{"formula": "CH2COH adsorbed on Ir(111)", "xc": "rev-vdW-DF2", "nearest surface Ir distance from adsorbate C [Å]": 1.93, "d_C–H of the adsorbed species [Å]": 1.10, "intramolecular C–C bond length of the adsorbed species [Å]": 1.48, "d_C–O of the adsorbed species [Å]": 1.32, "d_O–H of the adsorbed species [Å]": 0.98}